First-principles data

compound & space group & system & functional & result \\
\hline
AlAg$_{2}$MgBa & No. 119 & +1% uniaxial deformation along [110], cell otherwise fixed & r2SCAN meta-GGA & mean distance to the closest neighbouring atom 2.906 Å; shortest Ag–neighbor distance in the first coordination shell 2.748 Å; longest Ag–X distance (X = first-shell neighbor) 3.015 Å \\
NbHf$_{3}$C$_{2}$N$_{2}$ & No. 160 & constrained to the Ti$_{3}$NbC$_{2}$N$_{2}$ lattice & r2SCAN meta-GGA & mean distance to the closest neighbouring atom 2.146 Å; ⟨d⟩ from the Hf site to its 6 NNs 2.169 Å \\
pyrite iridium oxide & - & (001)-plane biaxial strain: +3%, cell clamped out of plane & r2SCAN meta-GGA & mean distance to the closest neighbouring atom 2.035 Å; shortest Ir–neighbor distance in the first coordination shell 2.035 Å; longest Ir–X distance (X = first-shell neighbor) 2.053 Å \\
AlIn$_{7}$As$_{2}$Sb$_{6}$ & No. 6 & constrained to the Ga$_{7}$AlAs$_{2}$Sb$_{6}$ lattice & r2SCAN meta-GGA & mean distance to the closest neighbouring atom 2.584 Å; ⟨d⟩ from the In site to its 4 NNs 2.667 Å \\
MnP-type palladium monosilicide & - & +2.25% uniaxial deformation along [010], cell otherwise fixed & r2SCAN meta-GGA & mean distance to the closest neighbouring atom 2.441 Å; shortest Pd–neighbor distance in the first coordination shell 2.441 Å; longest Pd–X distance (X = first-shell neighbor) 2.943 Å \\
BiNdSbO$_{4}$Br & No. 139 & constrained to the NdBiSbO$_{4}$I lattice & GGA-PBEsol & mean distance to the closest neighbouring atom 2.365 Å; ⟨d⟩ from the Br site to its 20 NNs 3.703 Å \\
Ag$_{3}$FeF$_{7}$ & No. 65 & applied [100]–[001] shear of +1.8% & r2SCAN meta-GGA & mean distance to the closest neighbouring atom 2.068 Å; shortest Fe–neighbor distance in the first coordination shell 1.920 Å; longest Fe–X distance (X = first-shell neighbor) 1.951 Å \\
Cd4ZnS5 & I-4m2 & -2.4% biaxial strain in the (001) plane, other dimensions held & r2SCAN meta-GGA & mean distance to the closest neighbouring atom 2.449 Å; shortest S–neighbor distance in the first coordination shell 2.332 Å; longest S–X distance (X = first-shell neighbor) 2.502 Å \\
cubic CaVO3 & Pm-3m & on the lattice of SrVO3 & GGA-PBEsol & mean distance to the closest neighbouring atom 2.070 Å; ⟨d⟩ from the Ca site to its 12 NNs 2.704 Å \\
ZnHg$_{3}$Se$_{3}$Te & No. 6 & constrained to the Cd$_{3}$ZnSe$_{3}$Te lattice & r2SCAN meta-GGA & mean distance to the closest neighbouring atom 2.576 Å; ⟨d⟩ from the Hg site to its 4 NNs 2.693 Å \\
In$_{2}$AuAg$_{2}$Co & No. 115 & constrained to the CoPd$_{2}$AuIn$_{2}$ lattice & r2SCAN meta-GGA & mean distance to the closest neighbouring atom 2.751 Å; ⟨d⟩ from the Ag site to its 9 NNs 2.852 Å \\
AlCdCuSe$_{3}$ & No. 8 & constrained to the CuCdAlS$_{3}$ lattice & r2SCAN meta-GGA & mean distance to the closest neighbouring atom 2.317 Å; ⟨d⟩ from the Se site to its 4 NNs 2.376 Å \\
ScGa2AlN4 & Pm & +6.75% shear strain between [100] and [010] & r2SCAN meta-GGA & mean distance to the closest neighbouring atom 1.929 Å; shortest Sc–neighbor distance in the first coordination shell 2.021 Å; longest Sc–X distance (X = first-shell neighbor) 2.142 Å \\
3R-copper aluminum oxide & - & +3% uniaxial deformation along [1-100], cell otherwise fixed & HSE06 hybrid DFT & mean distance to the closest neighbouring atom 1.881 Å; shortest O–neighbor distance in the first coordination shell 1.871 Å; longest O–X distance (X = first-shell neighbor) 1.950 Å \\
ordered Sr$_{0.75}$Ca$_{0.25}$O$_{3}$ & No. 5 & applied [010]–[001] shear of +5.4% & r2SCAN meta-GGA & mean distance to the closest neighbouring atom 1.713 Å; shortest Ca–neighbor distance in the first coordination shell 2.359 Å; longest Ca–X distance (X = first-shell neighbor) 2.428 Å \\
Rh$_{3}$IrMo$_{8}$Nb$_{4}$ & No. 8 & (001)-plane biaxial strain: +3%, cell clamped out of plane & r2SCAN meta-GGA & mean distance to the closest neighbouring atom 2.610 Å; shortest Mo–neighbor distance in the first coordination shell 2.517 Å; longest Mo–X distance (X = first-shell neighbor) 3.328 Å \\
PbNb$_{2}$C & No. 194 & constrained to the Nb$_{2}$GaC lattice & r2SCAN meta-GGA & mean distance to the closest neighbouring atom 2.324 Å; ⟨d⟩ from the Pb site to its 12 NNs 3.017 Å \\
Tl2CdGeO4 & I-4 & on the lattice of K2CdGeO4 & GGA-PBEsol & mean distance to the closest neighbouring atom 2.058 Å; ⟨d⟩ from the Tl site to its 4 NNs 2.730 Å \\
Sn$_{3}$Cu$_{7}$ & No. 12 & constrained to the Ni$_{7}$Sn$_{3}$ lattice & GGA-PBEsol & mean distance to the closest neighbouring atom 2.557 Å; ⟨d⟩ from the Cu site to its 12 NNs 2.639 Å \\
AuRuTaMg & No. 216 & constrained to the MgTaRuIr lattice & r2SCAN meta-GGA & mean distance to the closest neighbouring atom 2.701 Å; ⟨d⟩ from the Au site to its 8 NNs 2.701 Å \\
Al$_{3}$Rh$_{5}$ & No. 65 & (001)-plane biaxial strain: +1%, cell clamped out of plane & r2SCAN meta-GGA & mean distance to the closest neighbouring atom 2.575 Å; shortest Al–neighbor distance in the first coordination shell 2.506 Å; longest Al–X distance (X = first-shell neighbor) 3.240 Å \\
TaY$_{3}$O$_{7}$ & No. 63 & applied [001]–[100] shear of +6.75% & HSE06 hybrid DFT & mean distance to the closest neighbouring atom 2.085 Å; shortest O–neighbor distance in the first coordination shell 1.964 Å; longest O–X distance (X = first-shell neighbor) 2.360 Å \\
AlNb$_{2}$C MAX phase & - & applied [1-100]–[11-20] shear of +1.2% & r2SCAN meta-GGA & mean distance to the closest neighbouring atom 2.350 Å; shortest C–neighbor distance in the first coordination shell 2.179 Å; longest C–X distance (X = first-shell neighbor) 2.190 Å \\
BiSn$_{2}$Zn$_{2}$AsSb$_{2}$ & No. 1 & +2.4% uniaxial deformation along [001], cell otherwise fixed & GGA-PBEsol & mean distance to the closest neighbouring atom 2.599 Å; shortest Sn–neighbor distance in the first coordination shell 2.680 Å; longest Sn–X distance (X = first-shell neighbor) 2.918 Å \\